melt-quenched amorphous InGaZnO4 (quench rate 3 K/ps), O atom (bonded to 1 In, 1 Ga and 2 Zn at 1.87 to 2.32 Å), defect-free, melt-quenched sample 1; LAK on r²SCAN geometries (remark: such values missed their lab check; a learned potential made the glass); ¹⁷O NMR quadrupolar coupling parameter C_Q -2.24 MHz
a-InGaZnO (In:Ga:Zn = 10:1:1), O atom (bonded to 4 In; 3.22 Å from the defect) at an O vacancy holding one H (charge +1; as H on metal; the missing O was bonded to 3 In; nearest metals In at 1.9 Å, In at 2.2 Å, In at 2.8 Å, In at 3.3 Å and In at 3.6 Å); r²SCAN (remark: such values missed their lab check; a learned potential made the glass); ¹⁷O NMR quadrupolar coupling parameter C_Q -2.73 MHz; η (EFG) 0.23
amorphous In-Ga-Zn oxide (In:Ga:Zn = 2:2:1), O atom (bonded to 4 In; 3.66 Å from the defect) at interstitial H (charge +1; as a hydroxyl; nearest metals Ga at 2.4 Å, In at 2.5 Å, Ga at 2.7 Å, Ga at 2.8 Å and In at 3.2 Å); LAK on r²SCAN geometries (remark: such values missed their lab check; a learned potential made the glass; the sign means little, as η is near 1); ¹⁷O NMR quadrupolar coupling parameter C_Q -1.94 MHz
amorphous ternary oxide containing indium and gallium in a mole ratio of 1 to 5, O atom (bonded to 1 In and 2 Ga; 3.31 Å from the defect) at an O vacancy holding one H (charge -1; as H on metal; the missing O was bonded to 3 Ga; nearest metals Ga at 1.6 Å, In at 1.8 Å, Ga at 2.1 Å, Ga at 3.1 Å and Ga at 3.4 Å); r²SCAN (remark: such values missed their lab check; a learned potential made the glass; metals trap two of the electrons, and in HSE06 such forms are almost never as stable as charge +1); ¹⁷O NMR quadrupolar coupling parameter C_Q 4.94 MHz; η (EFG) 0.80
amorphous In-Ga-Zn oxide (In:Ga:Zn = 1:3:6), O atom (bonded to 1 Ga and 2 Zn; to 2 Ga and 2 Zn without the defect; 3.11 Å from the defect) at interstitial H (charge -1; as a hydroxyl; nearest metals Ga at 2.4 Å, Zn at 2.5 Å, Zn at 2.6 Å, Zn at 2.7 Å and Ga at 2.9 Å); r²SCAN (remark: such values missed their lab check; a learned potential made the glass; metals trap two of the electrons, and in HSE06 such forms are almost never as stable as charge +1; includes a lasting rearrangement of the glass); ¹⁷O NMR quadrupolar coupling parameter C_Q 5.55 MHz; η (EFG) 0.48
a-InGaZnO (In:Ga:Zn = 3:1:1), O atom (of a hydroxyl; neighbours In at 2.14 Å (which has 6 O), In at 2.34 Å (6 O), In at 2.43 Å (5 O); H at 0.969 Å; 0.97 Å from the defect) at interstitial H (charge +1; as a hydroxyl; nearest metals In at 2.5 Å, In at 2.8 Å, In at 2.9 Å, In at 3.1 Å and In at 3.1 Å); LAK on r²SCAN geometries (remark: such values missed their lab check; a learned potential made the glass); ¹⁷O NMR quadrupolar coupling parameter C_Q -6.12 MHz; η (EFG) 0.69
amorphous In-Ga-Zn oxide (In:Ga:Zn = 1:1:4), O atom (bonded to 1 In and 3 Zn; 2.95 Å from the defect) at an O vacancy (charge +2; the missing O was bonded to 2 In and 2 Zn; nearest metals Zn at 2.4 Å, In at 2.4 Å, In at 2.4 Å, Zn at 2.9 Å and Zn at 3.4 Å); LAK on r²SCAN geometries (remark: such values missed their lab check; a learned potential made the glass); ¹⁷O NMR quadrupolar coupling parameter C_Q 2.19 MHz
a-InGaZnO (In:Ga:Zn = 4:2:3), O atom (bonded to 2 In and 2 Zn; 3.51 Å from the defect) at interstitial H (charge -1; as a hydroxyl; nearest metals Zn at 2.4 Å, Zn at 2.6 Å, Ga at 2.7 Å, In at 2.8 Å and In at 2.8 Å); LAK on r²SCAN geometries (remark: such values missed their lab check; a learned potential made the glass; metals trap two of the electrons, and in HSE06 such forms are almost never as stable as charge +1); ¹⁷O NMR quadrupolar coupling parameter C_Q 1.50 MHz
amorphous ternary oxide containing indium and zinc in a mole ratio of 1 to 1, O atom (bonded to 3 In and 1 Zn; 3.34 Å from the defect) at an O vacancy (charge +2; the missing O was bonded to 2 In and 2 Zn; nearest metals Zn at 2.3 Å, In at 2.5 Å, In at 2.7 Å, Zn at 3.1 Å and Zn at 3.2 Å); r²SCAN (remark: such values missed their lab check; a learned potential made the glass); ¹⁷O NMR quadrupolar coupling parameter C_Q 2.57 MHz; η (EFG) 0.73
a-InGaZnO (In:Ga:Zn = 5:1:3), O atom (bonded to 3 In at 2.08 to 2.14 Å), defect-free, melt-quenched sample 4; r²SCAN (remark: such values missed their lab check; a learned potential made the glass; the sign means little, as η is near 1); ¹⁷O NMR quadrupolar coupling parameter C_Q -4.98 MHz; η (EFG) 0.93
a-InGaZnO (In:Ga:Zn = 2:1:1), O atom (bonded to 2 Ga and 2 Zn; 2.86 Å from the defect) at an O vacancy holding one H (charge +1; as H on metal; the missing O was bonded to 1 Ga and 2 Zn; nearest metals Ga at 1.9 Å, Zn at 2.0 Å, Zn at 2.8 Å, Zn at 3.0 Å and Zn at 3.3 Å); HSE06 on r²SCAN geometries (remark: such values missed their lab check; a learned potential made the glass; the sign means little, as η is near 1); ¹⁷O NMR quadrupolar coupling parameter C_Q 2.37 MHz
a-InGaZnO (In:Ga:Zn = 2:1:2), O atom (bonded to 2 In and 2 Zn; 3.27 Å from the defect) at interstitial H (charge -1; as a hydroxyl; nearest metals Zn at 2.4 Å, In at 2.5 Å, Zn at 2.7 Å, Zn at 2.7 Å and In at 2.9 Å); HSE06 on r²SCAN geometries (remark: such values missed their lab check; a learned potential made the glass; metals trap two of the electrons, and in HSE06 such forms are almost never as stable as charge +1; includes a lasting rearrangement of the glass); ¹⁷O NMR quadrupolar coupling parameter C_Q 1.45 MHz
a-InGaZnO (In:Ga:Zn = 4:1:1), O atom (bonded to 3 In and 1 Ga at 1.94 to 2.55 Å), defect-free, melt-quenched sample 4; r²SCAN with semicore states (remark: such values missed their lab check; a learned potential made the glass); ¹⁷O NMR quadrupolar coupling parameter C_Q 3.03 MHz
a-InGaZnO (In:Ga:Zn = 3:1:2), O atom (neighbours In at 2.06 Å (which has 4 O), In at 2.07 Å (5 O), In at 2.17 Å (5 O); 2.08 Å from the defect) at an O vacancy (charge +2; the missing O was bonded to 2 In and 1 Ga; nearest metals In at 2.3 Å, In at 2.4 Å, Ga at 2.6 Å, Zn at 3.4 Å and Ga at 3.5 Å); LAK on r²SCAN geometries (remark: such values missed their lab check; a learned potential made the glass); ¹⁷O NMR quadrupolar coupling parameter C_Q 5.16 MHz; η (EFG) 0.38
a-InGaZnO (In:Ga:Zn = 5:1:6), O atom (bonded to 2 In and 2 Zn; 3.75 Å from the defect) at an O vacancy (charge +2; the missing O was bonded to 2 In and 2 Zn; nearest metals Zn at 1.9 Å, In at 2.2 Å, In at 2.3 Å, Zn at 2.6 Å and Ga at 3.2 Å); r²SCAN (remark: such values missed their lab check; a learned potential made the glass); ¹⁷O NMR quadrupolar coupling parameter C_Q 2.29 MHz; η (EFG) 0.54
amorphous ternary oxide containing indium and gallium in a mole ratio of 3 to 1, O atom (bonded to 3 In at 2.05 to 2.13 Å), defect-free, melt-quenched sample 3; r²SCAN (remark: such values missed their lab check; a learned potential made the glass); ¹⁷O NMR quadrupolar coupling parameter C_Q 5.58 MHz; η (EFG) 0.19
amorphous In-Ga-Zn oxide (In:Ga:Zn = 2:1:3), O atom (bonded to 2 In and 1 Zn; 2.36 Å from the defect) at interstitial H (charge +1; as a hydroxyl; nearest metals In at 2.3 Å, Zn at 2.5 Å, In at 2.6 Å, Zn at 3.0 Å and In at 3.1 Å); r²SCAN (remark: such values missed their lab check; a learned potential made the glass); ¹⁷O NMR quadrupolar coupling parameter C_Q 4.62 MHz; η (EFG) 0.45
amorphous ternary oxide containing indium and zinc in a mole ratio of 1 to 5, O atom (bonded to 4 Zn; 2.95 Å from the defect) at an O vacancy holding one H (charge +1; as H on metal; the missing O was bonded to 1 In and 3 Zn; nearest metals Zn at 1.9 Å, Zn at 2.0 Å, In at 2.4 Å, Zn at 2.8 Å and Zn at 3.1 Å); r²SCAN (remark: such values missed their lab check; a learned potential made the glass); ¹⁷O NMR quadrupolar coupling parameter C_Q 2.02 MHz; η (EFG) 0.62
amorphous ternary oxide containing indium and zinc in a mole ratio of 1 to 3, O atom (bonded to 4 Zn at 1.98 to 2.20 Å), defect-free, melt-quenched sample 1; LAK on r²SCAN geometries (remark: such values missed their lab check; a learned potential made the glass); ¹⁷O NMR quadrupolar coupling parameter C_Q -2.11 MHz
a-InGaZnO (In:Ga:Zn = 2:3:1), O atom (bonded to 2 In, 1 Ga and 1 Zn; 3.82 Å from the defect) at an O vacancy holding one H (charge +1; as H on metal; the missing O was bonded to 2 In, 1 Ga and 1 Zn; nearest metals Ga at 1.8 Å, In at 2.1 Å, Zn at 2.5 Å, In at 2.5 Å and In at 3.6 Å); LAK on r²SCAN geometries (remark: such values missed their lab check; a learned potential made the glass); ¹⁷O NMR quadrupolar coupling parameter C_Q 2.92 MHz
amorphous In2O3, O atom (bonded to 4 In; 3.35 Å from the defect) at interstitial H (charge -1; as a hydroxyl; nearest metals In at 2.9 Å, In at 2.9 Å, In at 2.9 Å, In at 3.0 Å and In at 3.0 Å); LAK on r²SCAN geometries (remark: such values missed their lab check; a learned potential made the glass; it may ionize in a larger cell; metals trap two of the electrons, and in HSE06 such forms are almost never as stable as charge +1; includes a lasting rearrangement of the glass; the sign means little, as η is near 1); ¹⁷O NMR quadrupolar coupling parameter C_Q 2.37 MHz